DFT results

## Mn3Co8Si5 in Pm-3m
r2SCAN meta-GGA results
shear modulus of elasticity: 128 GPa
tensile modulus: 326 GPa

## ZnCu2GeTe3S in Cm, germanium on the copper site
a hydrogen-like model (on r2SCAN+rVV10's band mass) results
remark: a hydrogen-like estimate
depth of the defect donor level from the conduction band edge (HSE06 hybrid functional): 0.02 eV
HSE06 depth of the defect's deepest level from the nearer band edge: 0.02 eV

## TiAgLaO4 in P4/nmm
G0W0 from r2SCAN (with r2SCAN's spin-orbit coupling added) results
smallest direct bandgap in single-shot GW (G₀W₀) with spin–orbit effects: 3.36 eV
calculated difference between the direct and fundamental band gaps (G0W0+SOC): 0.28 eV

## Mn3Fe2Ge3 in P63/mcm
r2SCAN meta-GGA results
magnetization M: 1.82 Bohr magnetons per atom

## ZnGeTeO6 in P321
r2SCAN meta-GGA results
clamped-ion permittivity ε∞ computed with the r2SCAN functional: 4.02

## AlPdMg in Imma
r2SCAN meta-GGA results
average volume per atom: 16.5 Å^3/atom

## Zr4HfN4 in I4/m, (001) face
r2SCAN meta-GGA results
remark: on (001), next to Zr
ΔE‡_diss(H2*, r²SCAN): 0.47 eV
Ea(H2(g) dissociative adsorption, r2SCAN): 0.287 eV
r2SCAN transition-state energy for H2 dissociation: 0.29 eV

## V3TaC in C2/m
r2SCAN meta-GGA results
magnetization M: 0.00 Bohr magnetons per atom

## ZrGe in Cmcm, (010) face
r2SCAN meta-GGA results
r2SCAN-calculated energy of nondissociative adsorption of H2: -0.31 eV

## BaGdCuO2(BO3) in P4bm
r2SCAN meta-GGA results
enthalpy of formation: -2.73 eV atom⁻¹

## V12ZnSr3O32 in Cm
r2SCAN+U results
bulk modulus: 61 GPa

## Bi2Ge2O7 in C2/m
DD-RSH-CAM with spin-orbit coupling results
calculated band gap Eg: 3.71 eV

## CuCa8Sr23O32 in Pmmm
r2SCAN0 results
average volume per atom: 16.0 Å^3/atom

## InMgHo in P-62m, (30-31) face
r2SCAN meta-GGA results
surface energy: 1.21 J m⁻²

## La4Pb2Bi in I-42d, (112) surface
r2SCAN+rVV10 results
surface energy: 0.99 J m⁻²

## Al5Sb3Te3 in Pmm2
HSE06 hybrid DFT results
calculated band gap Eg: 1.50 eV

## CeNBr in P4/nmm, interstitial F
the study of a defect (r2SCAN, against HSE06's band edges) results
E_f(defect) at EF = (EV + EC)/2 for the most favorable chemical potentials: 2.46 eV
midgap interstitial formation energy E_form relative to the elemental phase: -2.49 eV

## Pd8YBaB2 in P6/mmm
r2SCAN meta-GGA results
shear modulus of elasticity: 52 GPa
tensile modulus: 138 GPa

## In2CdS4 in Fd-3m, (100) face
r2SCAN+rVV10 results
remark: about 0.3 eV more on a face of like energy
electron affinity (semilocal DFT): 4.61 eV
VBM depth below vacuum (semi-local functional): 6.43 eV

## MgHg3Te4 in P-43m
HSE06 hybrid DFT results
calculated direct gap Eg^dir: 0.77 eV

## AlZr3N in Cmcm, (130) face
r2SCAN meta-GGA results
remark: on (130), with the saddle 0.60 eV below the gas
Ea(H2O(g) dissociative adsorption, r2SCAN): 0.00 eV

## CuErPbSe3 in Pnma
r2SCAN meta-GGA results
theoretical density: 7.82 g/cm^3
E_hull (compound itself excluded from the hull): -7 meV atom⁻¹
experiment: CuErPbSe3 (orthorhombic): density 7.884 g/cm³ (X-ray)

## MgBa2B6O12 in R-3
r2SCAN meta-GGA results
theoretical density: 3.84 g/cm^3
E_hull (compound itself excluded from the hull): -1 meV atom⁻¹
cohesive energy: 6.53 eV atom⁻¹

## NbZr5C5 in C2/m, isolated P solute atom
r2SCAN meta-GGA results
ΔH_sol(P on C site): -1.37 eV
ΔH_sol(P on C site) at saturation: 1.37 eV
P_C defect relaxation volume ΔV_rel: 11.8 Å^3

## TiMn2O6 in P-31m
r2SCAN meta-GGA results
magnetization M: 0.00 Bohr magnetons per atom

## Zn2MgCa2 in Immm
r2SCAN meta-GGA results
enthalpy of formation: -0.22 eV atom⁻¹

## Bi2Rh3S2 in C2/m, (001) face
BEEF-vdW, on RPBE's structures results
H adsorption energy (BEEF-vdW): 0.46 eV
S adsorption energy (BEEF-vdW): 0.43 eV
difference in adsorption energies ΔE_ads(H) − ΔE_ads(S) at the BEEF-vdW level: 0.03 eV

## ordered RuSe0.5S1.5 in P2_1
r2SCAN meta-GGA results
average volume per atom: 15.6 Å^3/atom

## Sc3AsTe2 in R-3m
DFT (PBEsol) results
average volume per atom: 22.8 Å^3/atom

## VSc23Y8O48 in P2
r2SCAN meta-GGA results
average volume per atom: 12.6 Å^3/atom

## MnBaLi3N3 in R-3
r2SCAN meta-GGA results
bulk modulus: 75 GPa

## Ti4GaN3 in P6_3/mmc
r2SCAN meta-GGA results
elongation of the equilibrium crystal habit: 1.3
flatness of the Wulff polyhedron: 1
dominant facet family's share of the equilibrium crystal shape (ECS) area: 28.9 %
Wulff-averaged surface energy: 2.19 J m⁻²
nanoparticle formation energy (size 5 nm): -1.458 eV atom⁻¹
sphericity (Wulff construction): 0.94